DFT results

monoclinic HfO2, scandium dopant on a hafnium site adjacent to a silicon dopant on a hafnium site, charge -1, C1 symmetry by HSE06 at r²SCAN's lattice → mean distance from Si to 3 O neighbours (for the defect's Si) 1.662 Å